Computed values

Formula & Case & Method & Remark & Result \\
\hline
interstitial O near the Si(001)/SiO$_2$ interface & 0.1 Å into the amorphous SiO2 from interface 1, bonded to 2 Si at charge 0, Fermi level at the VBM of Si, against O2 molecules & r2SCAN & one site in one model; not checked against measurements & E^f (q = 0) -4.42 eV \\
an N vacancy near the interface of HfO2 on GaN(0001) & 0.9 Å into the GaN from interface 2, the N face, (000-1), of GaN against HfO2, at a site bonded to 3 Ga + 1 Hf, Fermi level at the VBM of GaN, against N2 molecules & HSE06 & one site in one model; the defect moves or rebonds away from this site; includes a wider rearrangement of the stack; not checked against measurements & E^f (q = +3) -5.37 eV; E^f (q = +2) -2.29 eV \\
Cu(CH3CH(CH2)CH3) adsorbed on Al/Cu-terminated η2-CuAl(001) (axes b < c < a) & - & r²SCAN+rVV10//rev-vdW-DF2 & the same calculation in rev-vdW-DF2 missed its lab check & formation energy with Cu(s), CH$_4$(g) and H$_2$(g) as reference states 2.56 eV \\
interstitial O near the interface of Al2O3 on As-terminated In0.5Ga0.5As(001) & 3.1 Å into the In0.5Ga0.5As from interface 1, the upper As-terminated (001) face of In0.5Ga0.5As against Al2O3, bonded to 1 As + 1 Ga at charge 0, bonded to 1 Al + 1 Ga at charge -2, Fermi level at the VBM of In0.5Ga0.5As, against O2 molecules & HSE06 & one site in one model; not checked against measurements & E^f (q = 0) -1.36 eV \\
Ga vacancy near the interface of SiO$_2$ on the polar faces of Al$_{0.25}$Ga$_{0.75}$N & 5.8 Å into the Al0.25Ga0.75N from interface 1, the metal face, (0001), of Al0.25Ga0.75N against SiO2, at a site bonded to 4 N, Fermi level at the VBM of Al0.25Ga0.75N, against α-Ga & HISS & one site in one model; the defect moves or rebonds away from this site; includes a wider rearrangement of the stack; not converged with the cell's size; an unsure charge correction; a hybrid's energy for a metal is a doubtful reference; not checked against measurements & E^f (q = +3) 4.26 eV \\
atomic H adsorbed on Si-terminated IrSi(011) (axes b < a < c) precovered with 15.3 Si per nm² & 1.57 nm² cell & r²SCAN+rVV10//rev-vdW-DF2 & the same calculation in rev-vdW-DF2 missed its lab check on clean surfaces; the surface itself rearranges; the layer is metastable & formation energy relative to H$_2$(g) -0.90 eV; change in adsorbate binding energy from the clean surface (positive = weakened, negative = strengthened) -0.37 eV \\
N(CH$_3$)$_2$/NiAl(100) (Al-terminated) & - & rev-vdW-DF2 & this method missed its lab check & formation energy E$_f$ with respect to gaseous CH$_4$, NH$_3$ and H$_2$ 0.38 eV \\
nitrogen substituting for oxygen near the interface of amorphous Al$_2$O$_3$ on amorphous InGa$_3$Zn$_2$O$_8$ & 5.2 Å into the amorphous Al2O3 from interface 1, at a site bonded to 4 Al, Fermi level at the VBM of amorphous InGa3Zn2O8, against N2 molecules and O2 molecules & HSE06 & one site in one model; includes a wider rearrangement of the stack; not converged with the cell's size; not checked against measurements & E^f (q = +5) -3.29 eV; E^f (q = +4) -1.15 eV \\
oxygen vacancy in amorphous gallium–tin–zinc oxide (Ga:Sn:Zn atomic ratio 1:2:4) & mean over 4 sites with 1 Ga + 1 Sn + 2 Zn around the O site, Fermi level at the conduction band minimum, against ½O2 & HSE06 & a learned potential made the glass; not checked against measurements & defect formation energy E^f[X^q] for q = +2 3.06 eV \\
CH$_3$CHI(ad) on a Mo(110) slab preloaded with 2.3 acac ligands per nm² & 1.75 nm² cell, acac: acetylacetonate & r²SCAN+rVV10//rev-vdW-DF2 & the same calculation in rev-vdW-DF2 missed its lab check on clean surfaces; an adsorbed state may be short-lived; the layer has a lower arrangement that the search missed & formation energy E$_f$ with respect to gaseous CH$_4$, HI and H$_2$ 1.02 eV \\
adsorbed Ru(PF$_3$)$_3$ on Al/Ru-terminated RuAl(110) & - & optB88-vdW//rev-vdW-DF2 & the same calculation in rev-vdW-DF2 missed its lab check & energy of formation from Ru(s), HF(g), PH$_3$(g) and H$_2$(g) -7.92 eV \\
CHC on Si-terminated NbSi$_2$(10$\bar{1}$2) with 11.7 preadsorbed Si atoms per nm² & slab area 1.53 × 10⁻¹⁴ cm² per cell & r²SCAN+rVV10//rev-vdW-DF2 & the same calculation in rev-vdW-DF2 missed its lab check on clean surfaces; the surface itself rearranges; the layer has a lower arrangement that the search missed & ΔE$_f$ [CH$_4$(g)/H$_2$(g) reference] 3.21 eV; change in adsorbate binding energy from the clean surface (positive = weakened, negative = strengthened) 0.83 eV \\
AlH(CH3) adsorbed on Al/Co-terminated CoAl(110) precovered with 14.3 Al per nm² & 0.91 nm² cell & RPBE//rev-vdW-DF2 & the same calculation in rev-vdW-DF2 missed its lab check on clean surfaces & formation energy using bulk aluminum and the gas-phase CH$_4$ molecule as references 0.23 eV; change in adsorbate binding energy from the clean surface (positive = weakened, negative = strengthened) 1.35 eV \\
Ga_Al near the Al$_2$O$_3$/GaN(0001) interface & 4.9 Å into the amorphous Al2O3 from interface 2, the N face, (000-1), of GaN against Al2O3, at a site bonded to 5 O, Fermi level at the VBM of GaN, against α-Ga and fcc Al & HISS & one site in one model; includes a wider rearrangement of the stack; not converged with the cell's size; a hybrid's energy for a metal is a doubtful reference; not checked against measurements & E^f (q = -2) 12.80 eV \\
CH$_3$CCH$_2$/Ni$_2$Al$_3$(10$\bar{1}$1) (Al-terminated) & - & RPBE//rev-vdW-DF2 & the same calculation in rev-vdW-DF2 missed its lab check & ΔE$_f$ [CH$_4$(g)/H$_2$(g) reference] 3.10 eV \\
interstitial O near the Si(001)/HfO$_2$ interface & 0.7 Å into the Si from interface 1, the upper (001) face of Si against HfO2, bonded to 2 Hf + 1 Si at charge 0, bonded to 3 Hf at charge -2, Fermi level at the VBM of Si, against O2 molecules & HSE06 & one site in one model; the defect moves or rebonds away from this site; not checked against measurements & E^f (q = 0) -4.00 eV \\
O interstitial in amorphous In-Ga-Zn-O (In:Ga:Zn = 1:2:1) & at a site where it rests at charge 0 as a peroxide ion, with O bonded to Ga at 1.87 Å, Zn at 2.22 Å, and O bonded to Zn at 1.96 Å, In at 2.15 Å, Fermi level at the conduction band minimum, against ½O2 & r2SCAN & a learned potential made the glass; not checked against measurements, and a related check on crystals missed; one site in one model; includes a lasting rearrangement of the glass & defect formation energy E^f[X^q] for q = -2 -0.82 eV \\
SiCl3 adsorbed on Ni-terminated δ-Ni2Si(100) (axes b < a < c) precovered with 15.3 Si per nm² & 1.05 nm² cell & r²SCAN+rVV10//rev-vdW-DF2 & the same calculation in rev-vdW-DF2 missed its lab check on clean surfaces & formation energy E$_f$ with respect to gaseous HCl, SiH$_4$ and H$_2$ -3.28 eV; change in adsorbate binding energy from the clean surface (positive = weakened, negative = strengthened) 0.95 eV \\
V_W near the a-HfO$_2$/1L-WS$_2$ interface & 3.1 Å into the monolayer WS2 from interface 2, at a site bonded to 6 S, Fermi level at the VBM of monolayer WS2, against bcc W & HSE06+D3(BJ) & one site in one model; not converged with the cell's size; a hybrid's energy for a metal is a doubtful reference; not checked against measurements & E^f (q = +2) 6.30 eV; E^f (q = -4) 13.79 eV \\
adsorbed CH$_3$CNC(CH)CH$_2$ on θ-CuAl$_2$(101) with mixed Al/Cu termination & - & r²SCAN+rVV10//rev-vdW-DF2 & the same calculation in rev-vdW-DF2 missed its lab check & formation energy E$_f$ with respect to gaseous CH$_4$, NH$_3$ and H$_2$ 6.76 eV \\
interstitial H near the Si(001)/Si$_2$N$_2$O interface & depth 0.5 Å into Si measured from interface 1, 1 Si neighbours bonded at charge +1, 1 Si at charge -1, Fermi energy at the Si VBM, H$_2$-molecule reference & HSE06 & one site in one model; not converged with the cell's size; not checked against measurements & E^f (q = -1) 1.43 eV \\
Mo((CH3)3CNH)((CH3)3CN)N adsorbed on Mo/N-terminated β-Mo2N(001) & - & RPBE//rev-vdW-DF2 & the same calculation in rev-vdW-DF2 missed its lab check & energy of formation from Mo(s), CH$_4$(g), NH$_3$(g) and H$_2$(g) 7.00 eV \\
Ti(N(CH$_3$)$_2$)3* on Ti$_5$Si$_3$(0001) (Si/Ti-terminated) & - & r²SCAN+rVV10//rev-vdW-DF2 & the same calculation in rev-vdW-DF2 missed its lab check; run without spin, with rev-vdW-DF2's change with spin added; the program warned about an electronic state & energy of formation from Ti(s), CH$_4$(g), NH$_3$(g) and H$_2$(g) 1.52 eV \\
H_i near the interfaces of ZrO$_2$ with a SiO$_2$ interlayer on Si(001) & 0.7 Å into the amorphous SiO2 from interface 1, the upper (001) face of Si against SiO2, bonded to 2 Si at charge +1, bonded to 1 Zr at charge -1, Fermi level at the VBM of Si, against H2 molecules & HSE06 & one site in one model; its depth differs with its charge; not checked against measurements & E^f (q = +1) 0.51 eV; E^f (q = -1) 0.77 eV \\